Simulation summary

## ordered SrPtSb₀.₅As₁.₅ [Amm2, no. 38]
r2SCAN results
density of states within about 0.4 eV of the Fermi energy: 0.313 states/eV per atom

## (010)-oriented SrPt₂As₂ surface [P2₁/c, no. 14], 4.5 Å film
HSE06 results
remark: doubtful: it includes the strain energy of another functional's geometry
specific surface energy: 0.59 J/m^2

## (112̄0)-oriented UBi₂O₆ surface [P3̄m1, no. 164], 3.9 Å film
r2SCAN results
calculated VBM–CBM gap: 2.35 eV

## CaZn2Sb2 [Amm2], Si substituting for Sb (8-fold site), 1 in 12
PBEsol results
ΔE_sub: 0.74 eV

## La2AsSe [I41/amd], neutral La vacancy, 32-atom cell, from the pure elements
SevenNet-l3i5 (machine-learned potential) results
E_form: 2.72 eV

## TaZn₂Ga₄ [I4/mmm, no. 139], thallium-on-gallium substitution, 1 in 16
r2SCAN+SOC results
density of states within about 0.4 eV of the Fermi energy: 0.344 states/eV per atom

## MgSc₃Ni₂ [P4/mmm, no. 123]
r2SCAN results
cell parameter a: 3.167 angstrom
lattice parameter c: 10.92 angstrom
density: 4.192 g cm⁻³
average nearest-neighbor distance ⟨dNN⟩: 2.781 angstrom
smallest interatomic separation: 2.692 angstrom

## CaGa2SiN4 [I-42m], (100) surface, 9.8 Å film
r2SCAN results
ionization potential (IP): 5.47 eV

## CdHgZn2Se4 [Pm]
GAM results
Debye temperature from elastic constants: 192.0 K

## Nb₄V₂C₃, (101̄0)-cut slab, about 9 Å thick ({11-20} on the underlying hexagonal axes), with W for the outermost Nb
HSE06 results
remark: doubtful
work function φ: 3.73 eV

## MnIr₅, (010)-cut slab, about 11 Å thick, with Pt for the outermost Ir
LDA results
density of states within about 0.2 eV of the Fermi energy: 0.983 states/eV per atom
spin polarization near the Fermi level: 34.90 %
maximum local spin moment: 2.588 μ_B

## (010)-oriented Ti₂Nb₂In surface [C2/m, no. 12], 11.1 Å film
PBEsol results
specific surface energy: 2.05 J/m^2

## Ag₂MnF₅ [C2/c, no. 15], magnesium-on-silver substitution, 1 in 8
r2SCAN results
remark: doubtful
calculated width of the largest electronic gap close to EF: 0.653 eV

## (010)-oriented MoPt2-type WPt₂ surface, 5.9 Å film
mTASK results
work function φ: 4.39 eV

## (112̄0)-oriented BaIrGa₂ surface [R3̄m, no. 166], 4.3 Å film
r2SCAN results
work function φ: 2.63 eV

## (101)-oriented MgNb₂Ir₃ surface [P4/mmm, no. 123], 11.3 Å film
rVV10 results
density of states within about 0.2 eV of the Fermi energy: 0.690 states/eV per atom